Computed values

| compound | symmetry | method | remark | strongest IR peak wavenumber [1/cm] |
|---|---|---|---|---|
| GaGeHRa | P3m1, No. 156 | DFT-r2SCAN | with a line 93% as strong at 1235 cm⁻¹ | 856 |
| KO4Pd2Rb3 | Pmm2, No. 25 | DFT-r2SCAN | with a line 90% as strong at 432 cm⁻¹ | 446 |
| colquiriite-type F6GaLiSr | - | r2SCAN+rVV10 | with a line 89% as strong at 497 cm⁻¹ | 410 |